First-principles data

compound, space group, case, theory, remark, result
ZnVN2, Pna21, "j: 0.3, double counting: following, bands: pbesol, kelvin: 600", PBEsol+DMFT at 600 K with J = 0.3 eV, -, magnetic-ion contribution to the states at the poorer edge of the DMFT gap (0 if there is no gap or a wide band sets it) 0.00 %
CuAl2-type iron hemiboride, -, "double counting: fixed, bands: pbesol, kelvin: 600", PBEsol+DMFT at 600 K with a fixed double counting, -, magnetic-ion contribution to the states at the poorer edge of the DMFT gap (0 if there is no gap or a wide band sets it) 0.00 %
Cr2Mn2Al, R-3m, "double counting: fixed, bands: pbesol, kelvin: 600", PBEsol+DMFT at 600 K with a fixed double counting, -, magnetic-ion contribution to the states at the poorer edge of the DMFT gap (0 if there is no gap or a wide band sets it) 0.00 %
LuVN2, R-3m, -, PBEsol+DMFT at 600 K, -, magnetic-ion contribution to the states at the poorer edge of the DMFT gap (0 if there is no gap or a wide band sets it) 0.00 %
Fe3Co4Sn, P4/mmm, "double counting: fixed, bands: r2scan, kelvin: 600", r²SCAN+DMFT at 600 K with a fixed double counting, -, magnetic-ion contribution to the states at the poorer edge of the DMFT gap (0 if there is no gap or a wide band sets it) 0.00 %; DMFT average long-lived local moment per Fe atom 2.52 Bohr magnetons
Fe8Si, R-3, "j: 0.95, double counting: fixed, bands: pbesol, kelvin: 600", PBEsol+DMFT at 600 K with J = 0.95 eV and a fixed double counting, -, magnetic-ion contribution to the states at the poorer edge of the DMFT gap (0 if there is no gap or a wide band sets it) 0.00 %
Ta2Cr4SiC4P, Pmma, "double counting: fixed, bands: r2scan, kelvin: 600", r²SCAN+DMFT at 600 K with a fixed double counting, -, magnetic-ion contribution to the states at the poorer edge of the DMFT gap (0 if there is no gap or a wide band sets it) 0.00 %
Th2FeC2, I4/mmm, "double counting: fixed, bands: pbesol, kelvin: 600", PBEsol+DMFT at 600 K with a fixed double counting, -, magnetic-ion contribution to the states at the poorer edge of the DMFT gap (0 if there is no gap or a wide band sets it) 0.00 %
Nb16CrAl7C8, P-6m2, "double counting: fixed, bands: r2scan, kelvin: 600", r²SCAN+DMFT at 600 K with a fixed double counting, -, magnetic-ion contribution to the states at the poorer edge of the DMFT gap (0 if there is no gap or a wide band sets it) 0.00 %
Sm2NiGeRu2O12, P312, "double counting: following, kelvin: 600", PBEsol+DMFT at 600 K, 4f levels left out, magnetic-ion contribution to the states at the poorer edge of the DMFT gap (0 if there is no gap or a wide band sets it) 29 %
Ni2Pd5Te, C2/m, "double counting: fixed, bands: pbesol, kelvin: 600", PBEsol+DMFT at 600 K with a fixed double counting, -, magnetic-ion contribution to the states at the poorer edge of the DMFT gap (0 if there is no gap or a wide band sets it) 0.00 %
Co13Ir2Pd2B2, P2/m, "double counting: fixed, bands: pbesol, kelvin: 600", PBEsol+DMFT at 600 K with a fixed double counting, -, magnetic-ion contribution to the states at the poorer edge of the DMFT gap (0 if there is no gap or a wide band sets it) 0.00 %; DMFT average long-lived local moment per Co atom 1.16 Bohr magnetons